{"compound": "ZnAuSc", "space_group": "Cmcm, no. 63", "method": "r²SCAN", "crystallographic density D_x [g/cc]": 9.48, "decomposition energy ΔE_d (compound minus competing phases) [meV per atom]": -24, "cohesive energy [eV atom⁻¹]": 3.64, "density of states at the Fermi level [per eV per atom]": 0.37}
{"compound": "ThGeBi", "space_group": "I4/mmm, no. 139", "method": "r2SCAN+rVV10", "calculated band-gap energy [eV]": 0.00}
{"compound": "Mn5FeO8", "space_group": "I-4m2", "method": "r²SCAN", "average volume per atom [Å³/atom]": 10.9}
{"compound": "Pd₂Mn", "space_group": "Immm, no. 71", "method": "r²SCAN", "crystallographic density D_x [g/cc]": 9.97, "cohesive energy [eV atom⁻¹]": 4.22, "density of states at the Fermi level [per eV per atom]": 0.37}